First-principles data

compound  space group  theory  mean atomic volume [Å3/atom]
SnMnLi2S4  Pc, no. 7  MACE-MPA-0 (machine-learned potential)  22.5